Simulation summary

At the r2SCAN with a full core hole level, an O atom (neighbours Ga at 1.85 Å (which has 4 O), In at 2.12 Å (6 O), Zn at 2.13 Å (4 O), In at 2.52 Å (6 O)) in amorphous InGaZnO4 (cooled at 3 K/ps) (defect-free, quenched sample 8, 1 eV broadening, energy scale calibrated to ZnO's measured peak) (remark: not checked against measurements; a learned potential made the glass) shows an O K-edge XANES peak height (absolute cross section, peak 1 of 3) of 0.93 Mb, a cross section at the 2nd of 3 maxima in the O K-edge NEXAFS of 0.96 Mb and an O K-edge XANES peak cross-section (peak 3 of 3) of 0.96 Mb.

At the r2SCAN with a full core hole level, an O atom (neighbours In at 2.15 Å (which has 6 O), In at 2.19 Å (6 O), In at 2.24 Å (6 O), In at 2.56 Å (6 O)) in a-InGaZnO (In:Ga:Zn = 3:2:1) (defect-free, melt-quenched sample 3, broadened by 1 eV, energy scale aligned to the experimental peak of ZnO) (remark: not checked against measurements; a learned potential made the glass) shows an O K-edge XANES peak height (absolute cross section, peak 1 of 2) of 0.94 Mb and a cross section at the 2nd of 2 maxima in the O K-edge NEXAFS of 0.92 Mb.